r2SCAN+rVV10 run on V_O–H pair near the amorphous Al2O3/1L WSe2 heterointerface, a-Al2O3 side of interface 1, d = 1.7 Å (remark: one site in one model; one charge is only metastable; the passivant doesn't stay bonded at the defect; a nearby site is lower; a lower state of another sort isn't counted; includes a wider rearrangement of the stack; an unsure charge correction; its depth differs with its charge; the same calculation in HSE06 missed its lab check) finished: transition level above valence band of monolayer WSe2 (+3/+1) = -0.96 eV
HSE06+D3(BJ) run on H-decorated V_N near the interface of h-BN on 1L WSe2, 1.9 Å into the h-BN from interface 1 (remark: one site in one model; a metastable level; includes a wider rearrangement of the stack; its depth differs with its charge; this method missed its lab check) finished: transition level above valence band of monolayer WSe2 (+2/+1) = 0.07 eV